DFT results

r²SCAN with spin–orbit coupling gives orthorhombic CuAgS (space group Cmcm) (remark: The undoped crystal's own electrons and holes change the coefficient by 10 μV/K or more up to 10¹⁹ per cm³ at 600 K and up to 10²⁰ at 900 K, and the second set's often at heavier doping and lower temperature too. Those values, of which some even have their sign reversed, hang on the gap, and on giving electrons and holes the same relaxation time. r2SCAN usually makes a gap too narrow. HSE06 gives these bands a gap of 1.04 eV) a σ/τ (undoped, 300 K) of 0.00086 ×10¹⁸ per Ω m s, a σ/τ (undoped, 600 K) of 0.14 ×10¹⁸ per Ω m s and a σ/τ (undoped, 900 K) of 1.0 ×10¹⁸ per Ω m s.
HSE06 with spin–orbit coupling gives holes in ilmenite-type ZnSiO3 (space group R-3) a maximum power factor per unit relaxation time (PF/τ) at 300 K of 29 ×10¹⁰ W/(m K² s), a maximum power factor per unit relaxation time (PF/τ) at 600 K of 56 ×10¹⁰ W/(m K² s) and a maximum power factor per unit relaxation time (PF/τ) at 900 K of 65 ×10¹⁰ W/(m K² s).
HSE06 with spin–orbit coupling predicts that CB electrons in beta-AlAgO$_2$ has a thermopower S with 1e+18 carriers/cm³ at 600 K of -464 μV K⁻¹, a thermopower S with 1e+19 carriers/cm³ at 600 K of -269 μV K⁻¹ and a thermopower S with 1e+20 carriers/cm³ at 600 K of -104 μV K⁻¹.
r²SCAN+U gives CaV2O(PO4)2 (space group Pnma) (at 300 K) a frequency ω at which the normalized cumulative κ$_L$ reaches 50% of 70 1/cm and a frequency ω at which the normalized cumulative κ$_L$ reaches 90% of 309 1/cm.
r²SCAN+rVV10 gives YBiTe3 (space group P21/m) (at 600 K) a κ$_L$,a of 0.54 W m-1 K-1, a κ$_{lat}$ (b axis) of 1.0 W m-1 K-1 and a κ$_L$ along c of 0.58 W m-1 K-1.
r2SCAN gives orthorhombic TbLiO$_2$ (space group Pnma) a Li-projected ⟨ω$_{ph}$⟩ of 415 1/cm, a Tb-projected ⟨ω$_{ph}$⟩ of 142 1/cm and an O-projected ⟨ω$_{ph}$⟩ of 391 1/cm.
r2SCAN predicts that orthorhombic TiAsTe (space group Immm) has an E$_{form}$ of -0.76 eV per atom.
r²SCAN+U and HSE06 predicts that rhombohedral MnTiS$_3$O$_{12}$ (space group R3c) has a wavenumber ν̃ of the most intense IR line of 926 1/cm, an I$_{IR}$ of the strongest band of 4179 km/mol, a sum of IR intensities of 21785 km/mol and a wavenumber of the highest-lying longitudinal polar phonon of 1307 1/cm.
r2SCAN gives marcasite-type OsTe$_2$ (at a temperature of 600 K) a third- to second-order force ratio F$_3$/F$_2$ in percent at classical thermal displacements of 16, a four-phonon scattering as a percentage of all scattering of heat-carrying phonons of 10 and a coherence contribution to lattice thermal conductivity in percent of 0.00.
r²SCAN and r²SCAN+rVV10 gives triclinic Nb$_2$Se$_9$ (space group P$\bar{1}$) a wavenumber of the highest-lying longitudinal polar phonon of 326 1/cm.
r2SCAN predicts that monoclinic MgAgP$_2$O$_7$ (space group C2) has a calculated bandgap of 0.83 eV.
r²SCAN+U gives orthorhombic TiMnSr$_4$O$_8$ (space group Cmmm) (at a temperature of 300 K) a frequency ω at which the normalized cumulative κ$_L$ reaches 50% of 74 1/cm and a frequency ω at which the normalized cumulative κ$_L$ reaches 90% of 293 1/cm.
r2SCAN gives tetragonal ZrAlSbO$_6$ (space group P4$_2$nm) a highest longitudinal piezoelectric constant e of 0.40 C/m2, a maximum longitudinal piezoelectric strain coefficient of 1.6 pC/N, a highest piezoelectric d constant for shear deformation of 3.8 pC/N, a magnitude of the hydrostatic piezoelectric coefficient d$_h$ of 0.7 pC/N, an effective g$_{33}$ along the optimum direction of 11.1 mV m/N and a maximum thickness-mode electromechanical coupling coefficient k_t² of 0.3 %.
r2SCAN predicts that tetragonal BeZnGe$_2$N$_4$ (space group I$\bar{4}$) has a percentage lattice strain Δa/a at 1% volume dilatation of 0.36 and a percent change in lattice parameter c per 1% change in volume of 0.29.
r²SCAN+U predicts that monoclinic MnNa$_2$SiO$_4$ (space group Pc) has a root-mean-square displacement of Na along one axis at 0 K of 0.065 Å, a root-mean-square displacement of Mn along one axis at 0 K of 0.046 Å, a root-mean-square displacement of Si along one axis at 0 K of 0.043 Å and a root-mean-square displacement of O along one axis at 0 K of 0.061 Å.
r²SCAN+U gives hexagonal MnLiBO$_3$ a root-mean-square displacement of Li along one axis at 0 K of 0.079 Å, a root-mean-square displacement of Mn along one axis at 0 K of 0.045 Å, a root-mean-square displacement of B along one axis at 0 K of 0.053 Å and a root-mean-square displacement of O along one axis at 0 K of 0.058 Å.
r2SCAN gives rhombohedral Ba$_7$InB$_6$O$_{18}$ (space group R$\bar{3}$) an average on-site IFC (Ba) of 84 N/m, an average on-site IFC (In) of 225 N/m, an average on-site IFC (B) of 560 N/m and an average on-site IFC (O) of 262 N/m.
r2SCAN predicts that LiCa3OsO6 (space group R-3c) has an E$_{form}$ of -2.52 eV per atom.
HSE06 with spin–orbit coupling predicts that p-type carriers in cubic Pt$_3$Zr has a thermopower S with 1e+18 carriers/cm³ at 900 K of -11 μV K⁻¹, a thermopower S with 1e+19 carriers/cm³ at 900 K of -10 μV K⁻¹, a thermopower S with 1e+20 carriers/cm³ at 900 K of -8 μV K⁻¹ and a thermopower S with 1e+21 carriers/cm³ at 900 K of 9 μV K⁻¹.
HSE06 with spin–orbit coupling predicts that monoclinic CdAg$_2$GeTe$_2$Se$_2$ (space group C2) has an undoped Seebeck coefficient along the best-conducting direction at 600 K of -391 μV K⁻¹, an undoped Seebeck coefficient along the best-conducting direction at 900 K of -254 μV K⁻¹, a Seebeck coefficient S of the undoped material at 600 K along the axis of second-highest conductivity of -356 μV K⁻¹, a Seebeck coefficient S of the undoped material at 900 K along the axis of second-highest conductivity of -248 μV K⁻¹, an intrinsic thermopower along the third most conductive direction at 600 K of -431 μV K⁻¹ and an intrinsic thermopower along the third most conductive direction at 900 K of -284 μV K⁻¹.
HSE06 with spin–orbit coupling predicts that electrons in Mg(AsF6)2 (space group P-1) has a maximum power factor per unit relaxation time (PF/τ) at 300 K of 3.8 ×10¹⁰ W/(m K² s), a maximum power factor per unit relaxation time (PF/τ) at 600 K of 10 ×10¹⁰ W/(m K² s) and a maximum power factor per unit relaxation time (PF/τ) at 900 K of 16 ×10¹⁰ W/(m K² s).
HSE06 predicts that K2NiF4-type CrSr$_2$O$_4$ has an ε$_{inf}$ of 4.73, a refractive index (RI) of 2.17, a birefringence δ of 0.032, a sub-gap reflectivity R of 0.137 and an electronic dipole polarizability of 12.1 Å³ per formula unit.
HSE06 with spin–orbit coupling gives p-type carriers in rhombohedral Sb$_2$Se$_2$S (space group R3m) a thermopower S with 1e+18 carriers/cm³ at 600 K of 588 μV K⁻¹, a thermopower S with 1e+19 carriers/cm³ at 600 K of 422 μV K⁻¹, a thermopower S with 1e+20 carriers/cm³ at 600 K of 248 μV K⁻¹ and a thermopower S with 1e+21 carriers/cm³ at 600 K of 96 μV K⁻¹.
r²SCAN+U and HSE06 predicts that orthorhombic FeMnYO$_5$ (space group Pbam) has a wavenumber ν̃ of the most intense IR line of 436 1/cm, an I$_{IR}$ of the strongest band of 1926 km/mol, a sum of IR intensities of 7908 km/mol and a wavenumber of the highest-lying longitudinal polar phonon of 780 1/cm.